(001) Ba₄PbAt₄ surface [#12], 10.6 Å thick | N12-SX | computed band gap 0.92 eV
In₄Sn₄Bi₃Sb [#215] | r²SCAN+D3(BJ) (remark: doubtful: it includes the strain energy of another functional's geometry) | energy of formation 0.16 eV per atom
(001) SrPd₄Bi₂ surface [#136], 10.9 Å thick | HSE | work function 3.92 eV
Heusler ZrCo₂Al, hafnium incorporated on the zirconium sublattice, 1 out of 8 | v2-sregTM | density of states within about 0.4 eV of the Fermi level 0.404 states/eV per atom | spin polarisation near the Fermi level 82.85 % | net spin moment of the cell 8.006 μB | largest spin moment on one atom 0.678 μB
Nb₅Si₃ (pentaniobium trisilicide) [#69] | HSE | density of states within about 0.4 eV of the Fermi level 0.322 states/eV per atom
zinc-blende boron phosphide [#216], platinum incorporated on the boron sublattice, 1 out of 27 | TPSS (remark: doubtful: it includes the strain energy of another functional's geometry) | substitution energy 3.24 eV
CdZn4S5 [Imm2], (100) surface, 7.7 Å film | TM (remark: doubtful: it includes the strain energy of another functional's geometry) | surface energy 0.51 J/m²
Sr₂Pd₄Zn₅ [#69], magnesium incorporated on the zinc sublattice (site 3 of 3), 1 out of 15 | BEEF-vdW (remark: doubtful: it includes the strain energy of another functional's geometry) | substitution energy 0.21 eV
Ba₂PtSi [#38] | PET-OMat-S (machine-learned potential) | energy of formation -0.65 eV per atom
(112̄0) NaFeO₆I surface [#149], 5.0 Å thick | vdW-DF2 | largest spin moment on one atom 1.462 μB
KCuTe [#194] | mBEEF | computed band gap 0.98 eV
Fe3Pt2, (001) film, about 9 Å thick ({100} on the underlying cubic axes) | vdW-DF-cx+SOC | density of states within about 0.2 eV of the Fermi level 0.993 states/eV per atom | largest spin moment on one atom 2.940 μB | largest orbital moment on one atom, in size 0.087 μB
PbSn₃Se₄ [#65], neutral lead on the tin site (site 1 of 2), 32-atom supercell, referenced to the pure elements | GGA-PBEsol | defect formation energy -0.15 eV
(001) Sr₄Sn₂Bi₅ surface [#10], 9.9 Å thick | HSE | computed band gap 0.00 eV
Cd₂Zn₂Te₃S [#8] | HSE | computed band gap 1.20 eV
InI₂ (indium(II) iodide) [#52], (001) slab, 5.5 Å thick | r²SCAN | electron affinity 3.72 eV
Hf3Ta2NbC6 [P-1], neutral Ta vacancy, 24-atom cell | GGA-PBEsol | density of states within about 0.4 eV of the Fermi level 0.262 states/eV per atom
cubic magnesium silicide, tungsten incorporated on the magnesium sublattice, 1 out of 32 | r²SCAN+rVV10 (remark: doubtful: the moment doesn't fit the electron count, so bands are partly filled on this k-mesh) | net spin moment of the cell 3.778 μB | largest spin moment on one atom 1.609 μB
(112̄0) Co₃CuAl₂ surface [#156], 7.8 Å thick | GGA-PBEsol | mean distance to the nearest neighbour 2.371 Å | distance between the film's outermost nuclei 6.965 Å | shortest distance between two atoms 2.288 Å
Au₂AsPO₈ [#5] | r²SCAN | density 5.919 g/cm³ | mean distance to the nearest neighbour 1.685 Å | lattice constant a 7.893 Å | lattice constant b 5.728 Å | lattice constant c 7.845 Å | β of the conventional cell 96.67 °
RhPO₅ [#15], neutral oxygen vacancy (site 1 of 3), 28-atom supercell, referenced to the pure elements | HSE (remark: doubtful: it includes the strain energy of another functional's geometry) | defect formation energy -0.26 eV
Sc₄Li₂AlGa₃ [#38] | PET-OMAD-S (machine-learned potential) | energy of formation -0.41 eV per atom
Ba₂AuGa₃Al₄ [#115], strontium incorporated on the barium sublattice, 1 out of 8 | rMS-RPBEl (remark: doubtful: it includes the strain energy of another functional's geometry) | substitution energy 0.03 eV
In₄P₃Sb [#160] | r²SCAN | energy of formation -0.30 eV per atom